Calculated properties

compound & system & method & remark & result \\
\hline
H-decorated V_O near the interface between Al$_{2}$O$_{3}$ and GaN(0001) & a-Al$_{2}$O$_{3}$/GaN(000$\bar{1}$) N-face, interface 2, 1.1 Å into the a-Al$_{2}$O$_{3}$ & hybrid DFT (HSE06) & one site in one model; the defect moves or rebonds away from this site; a lower structure may be missing; the passivant doesn't stay bonded at the defect; its depth differs with its charge; not checked against measurements & energy released on binding a free H atom when E$_{F}$ lies at the top of the GaN valence band 3.28 eV; hydrogen binding energy referenced to the isolated atom (Fermi energy at the center of the GaN bandgap, positive if favorable) 1.68 eV \\
H-decorated V_O near the interface between HfO$_{2}$ and GaN(0001) & a-HfO$_{2}$/GaN(0001) Ga-face, interface 1, 0.8 Å into the a-HfO$_{2}$ & HISS & one site in one model; includes a wider rearrangement of the stack; a lower structure may be missing; the passivant doesn't stay bonded at the defect; not checked against measurements & E$_{b}$(H) at constant q = +2 (vs. free H atom, E$_{b}$ > 0 means bound) 2.54 eV; energy released on binding a free H atom when E$_{F}$ lies at the top of the GaN valence band 4.91 eV \\
interfacial N dangling bond backed by two Ga and one Al, with H added, in Si$_{3}$N$_{4}$ on the polar faces of Al$_{0.25}$Ga$_{0.75}$N & interface 2 (Si$_{3}$N$_{4}$ on N-polar Al$_{0.25}$Ga$_{0.75}$N(000$\bar{1}$)), 1.0 Å into the Al$_{0.25}$Ga$_{0.75}$N & hybrid DFT (HSE06) & one site in one model; the defect moves or rebonds away from this site; a lower structure may be missing; a form with H as a separate proton is probably lower; not checked against measurements & energy released on binding a free H atom when E$_{F}$ lies at the top of the Al$_{0.25}$Ga$_{0.75}$N valence band 2.12 eV \\
W_Zn-H complex near the a-HfO$_{2}$/a-InGaZn$_{4}$O$_{7}$ interface & 0.3 angstroms inside the HfO$_{2}$ (amorphous) from interface 1 & DFT (r2SCAN) & one site in one model; includes a wider rearrangement of the stack; the passivant doesn't stay bonded at the defect; not checked against measurements & E$_{b}$(H) at constant q = +4 (vs. free H atom, E$_{b}$ > 0 means bound) 1.97 eV; energy gain on capture of a free H atom (positive if bound), Fermi level at the a-InGaZn$_{4}$O$_{7}$ valence band maximum 4.00 eV; detachment energy of hydrogen as a free atom when the Fermi level lies at midgap of amorphous InGaZn$_{4}$O$_{7}$ 3.34 eV; hydrogen binding energy (positive when bound, relative to the free atom) for E$_{F}$ at the bottom of the conduction band of amorphous InGaZn$_{4}$O$_{7}$ 2.68 eV \\
N_O-H complex near the a-Al$_{2}$O$_{3}$/a-InGa$_{3}$Zn$_{2}$O$_{8}$ interface & 2.5 angstroms inside the InGa$_{3}$Zn$_{2}$O$_{8}$ (amorphous) from interface 1 & HISS & one site in one model; includes a wider rearrangement of the stack; not checked against measurements & E$_{b}$(H) at constant q = 0 (vs. free H atom, E$_{b}$ > 0 means bound) 4.63 eV; hydrogen binding energy (positive when bound, relative to the free atom) for E$_{F}$ at the bottom of the conduction band of amorphous InGa$_{3}$Zn$_{2}$O$_{8}$ 3.11 eV \\
C on O's site with added H near the interface of amorphous HfO2 on amorphous InGaZnO4 & 1.0 Å into the amorphous InGaZnO4 from interface 2 & hybrid DFT (HSE06) & one site in one model; not checked against measurements & E$_{b}$(H) at constant q = 0 (vs. free H atom, E$_{b}$ > 0 means bound) 2.33 eV; E$_{b}$(H) at constant q = -1 (vs. free H atom, E$_{b}$ > 0 means bound) 3.64 eV \\
N_O-H complex near the a-SiO$_{2}$/a-InGaZnO$_{4}$ interface & 3.0 angstroms inside the InGaZnO$_{4}$ (amorphous) from interface 1 & DFT (r2SCAN) & one site in one model; includes a wider rearrangement of the stack; an unsure charge correction; its depth differs with its charge; the passivant doesn't stay bonded at the defect; not checked against measurements & E$_{b}$(H) at constant q = +3 (vs. free H atom, E$_{b}$ > 0 means bound) 2.92 eV \\
Ga dangling bond (backed by three N) after H addition, near the interface of Si$_{3}$N$_{4}$ on the polar faces of GaN & interface 1 (Si$_{3}$N$_{4}$ on Ga-polar GaN(0001)), 0.6 Å into the GaN & hybrid DFT (HSE06) & one site in one model; a lower structure may be missing; the passivant doesn't stay bonded at the defect; a form with H as a separate proton is probably lower; the defect moves or rebonds away from this site; not checked against measurements & E$_{b}$(H) at constant q = -1 (vs. free H atom, E$_{b}$ > 0 means bound) 1.30 eV \\
As vacancy with added H near the Al$_{2}$O$_{3}$/As-terminated In$_{0.5}$Ga$_{0.5}$As(001) interface & depth 1.1 Å in the In$_{0.5}$Ga$_{0.5}$As, upper As-terminated (001) face against Al$_{2}$O$_{3}$, interface 1 & DFT (r2SCAN) & one site in one model; its depth differs with its charge; not checked against measurements & E$_{b}$(H) at constant q = 0 (vs. free H atom, E$_{b}$ > 0 means bound) 2.59 eV \\
Ge_In-H complex near the a-HfO$_{2}$/a-In$_{2}$O$_{3}$ interface & 3.1 angstroms inside the In$_{2}$O$_{3}$ (amorphous) from interface 1 & DFT (r2SCAN) & one site in one model; includes a wider rearrangement of the stack; its depth differs with its charge; not checked against measurements & energy gain on capture of a free H atom (positive if bound), Fermi level at the a-In$_{2}$O$_{3}$ valence band maximum 4.80 eV; detachment energy of hydrogen as a free atom when the Fermi level lies at midgap of amorphous In$_{2}$O$_{3}$ 4.24 eV \\
C_O-H complex near the a-Al$_{2}$O$_{3}$/a-InGaZnO$_{4}$ interface & 1.2 angstroms inside the InGaZnO$_{4}$ (amorphous) from interface 1 & HISS & one site in one model; includes a wider rearrangement of the stack; its depth differs with its charge; not checked against measurements & E$_{b}$(H) at constant q = 0 (vs. free H atom, E$_{b}$ > 0 means bound) 1.80 eV \\
oxygen vacancy with an added hydrogen atom near the interface of monoclinic HfO$_{2}$(001) deposited on amorphous SiO$_{2}$ & within monoclinic HfO$_{2}$, 1.5 Å away from interface no. 1 & DFT (r2SCAN) & one site in one model; the defect moves or rebonds away from this site; the passivant doesn't stay bonded at the defect; its depth differs with its charge; not checked against measurements & E$_{b}$(H) at constant q = +2 (vs. free H atom, E$_{b}$ > 0 means bound) 1.18 eV; binding energy (positive if bound) relative to a free H atom (Fermi level at the VBM of monoclinic HfO2) 4.28 eV; binding energy (positive if bound) relative to a free H atom (Fermi level at mid-gap of monoclinic HfO2) 1.99 eV \\
C_O-H complex near the a-HfO$_{2}$/a-InGa$_{3}$Zn$_{2}$O$_{8}$ interface & 0.1 angstroms inside the HfO$_{2}$ (amorphous) from interface 1 & DFT (r2SCAN) & one site in one model; includes a wider rearrangement of the stack; its depth differs with its charge; not checked against measurements & E$_{b}$(H) at constant q = +4 (vs. free H atom, E$_{b}$ > 0 means bound) 1.93 eV; E$_{b}$(H) at constant q = +2 (vs. free H atom, E$_{b}$ > 0 means bound) 2.56 eV; E$_{b}$(H) at constant q = +1 (vs. free H atom, E$_{b}$ > 0 means bound) 3.62 eV \\
Si on Ga's site with added H near the interface of Al2O3 on Al0.25Ga0.75N(0001) & interface 1 (Al$_{2}$O$_{3}$ on Ga-polar Al$_{0.25}$Ga$_{0.75}$N(0001)), 3.4 Å into the Al$_{0.25}$Ga$_{0.75}$N & hybrid DFT (HSE06) & one site in one model; the passivant doesn't stay bonded at the defect; not checked against measurements & E$_{b}$(H) at constant q = +1 (vs. free H atom, E$_{b}$ > 0 means bound) -0.01 eV; energy released on binding a free H atom when E$_{F}$ lies at the top of the Al$_{0.25}$Ga$_{0.75}$N valence band 3.00 eV; hydrogen binding energy referenced to the isolated atom (Fermi energy at the center of the Al$_{0.25}$Ga$_{0.75}$N bandgap, positive if favorable) 1.15 eV \\
N on Si's site with added H near the interface of nitrided SiO2 on 4H-SiC(11-20) & 2.3 Å on the 4H-SiC side of interface 1 & HISS & one site in one model; includes a wider rearrangement of the stack; the passivant doesn't stay bonded at the defect; its depth differs with its charge; not checked against measurements & E$_{b}$(H) at constant q = +1 (vs. free H atom, E$_{b}$ > 0 means bound) 2.20 eV; energy required to remove the bound H as a free atom when the Fermi level lies at the 4H-SiC valence band maximum (VBM) 3.68 eV \\
complex of hydrogen with silicon-site nitrogen close to where Si$_{4}$O$_{5}$N$_{2}$ meets (001)-oriented Si & 7.3 Å on the silicon side of interface no. 1 & DFT (r2SCAN) & one site in one model; the passivant doesn't stay bonded at the defect; not checked against measurements & E$_{b}$(H) at constant q = 0 (vs. free H atom, E$_{b}$ > 0 means bound) 2.89 eV; hydrogen binding energy referenced to the free atom for a Fermi level at the silicon valence band edge (positive when bound) 2.89 eV; E$_{b}$ vs. free H atom (E$_{F}$ at Si midgap, positive if bound) 2.89 eV; E$_{b}$ vs. free H atom (E$_{F}$ = E$_{C}$ of Si, positive if bound) 2.80 eV \\